Simulation summary

According to PBEsol, tetragonal SrCsSb in P4/nmm, tetragonal has a formation enthalpy of -0.81 eV per atom.

In experiments on Pt0.5Ni0.5 (alloy, Fm-3m), the formation enthalpy is -9.264 kJ/mol (298 K, solid solution, from solid Pt and Ni). At the PET-OMat-S (machine-learned potential) level, CuAu-type PtNi shows a formation enthalpy of -0.10 eV per atom.

At the HSE06 level, tetragonal InPtY2 in P4/mmm, tetragonal (remark: doubtful: it includes the strain energy of another functional's geometry) shows a formation enthalpy of -0.98 eV per atom.

According to HSE06, tetragonal AuPtSr2N in P4/mmm, tetragonal (remark: doubtful: it includes the strain energy of another functional's geometry) has a formation enthalpy of -0.65 eV per atom.

At the HSE06 level, TaNbVN3 in Cm (remark: doubtful: it includes the strain energy of another functional's geometry) shows a formation enthalpy of -1.26 eV per atom.

According to PET-OMat-S (machine-learned potential), Ti3MoCo2 in Fmm2 has a formation enthalpy of -0.23 eV per atom.

At the HSE06 level, trigonal PbSrSO6 in P312, trigonal shows a formation enthalpy of -1.29 eV per atom.

According to r2SCAN, trigonal GaSnCsCl6 in P312, trigonal has a formation enthalpy of -1.46 eV per atom.

At the r2SCAN level, monoclinic Zn2Ba3Sb4 in C2/m, monoclinic shows a formation enthalpy of -0.93 eV per atom.

According to vdW-DF3-opt1, tetragonal Ag2MgSbS4 in I-42m, tetragonal has a formation enthalpy of -0.46 eV per atom.

According to HSE06, orthorhombic Ga5Zr3 in Pmmm, orthorhombic has a formation enthalpy of -0.61 eV per atom.

According to LDA, Rb3Cr3Se5S in Cm (remark: doubtful: it includes the strain energy of another functional's geometry) has a formation enthalpy of -0.82 eV per atom.

At the r2SCAN level, triclinic MgLi2GeSe3S in P1, triclinic shows a formation enthalpy of -1.10 eV per atom.

At the r2SCAN+D3(BJ)-ATM level, rhombohedral MgSiS3 in R-3, rhombohedral (remark: doubtful: it includes the strain energy of another functional's geometry) shows a formation enthalpy of -1.06 eV per atom.

According to r2SCAN+SOC, monoclinic ordered Zr0.75Hf0.25Si in Pm, monoclinic has a formation enthalpy of -0.95 eV per atom.

According to HSE06, cubic Al2Ti6N in Fm-3m, cubic has a formation enthalpy of -0.67 eV per atom.

According to PBEsol, orthorhombic ordered In0.25Ga0.75As in Pmm2, orthorhombic has a formation enthalpy of -0.27 eV per atom.

At the PET-OMat-S (machine-learned potential) level, orthorhombic TaTi3N2 in Imm2, orthorhombic shows a formation enthalpy of -1.22 eV per atom.

At the r2SCAN+rVV10+SOC level, monoclinic Sn3S4Se2 in Cm, monoclinic shows a formation enthalpy of -0.53 eV per atom.

According to PBEsol, rhombohedral ordered Ge0.75Si0.25O2 in R-3, rhombohedral has a formation enthalpy of -1.77 eV per atom.

According to MS-PBEl, Zn2SiGeSb4 in I-4 has a formation enthalpy of 0.04 eV per atom.

According to BLYP, cubic MgBa3O in Pm-3m, cubic has a formation enthalpy of -1.16 eV per atom.

At the PBEsol level, rhombohedral ordered Hg0.25Zn0.75S0.25Te0.75 in R3m, rhombohedral shows a formation enthalpy of -0.36 eV per atom.

At the PBEsol level, Cu8SeO3 in F-43m shows a formation enthalpy of -0.13 eV per atom.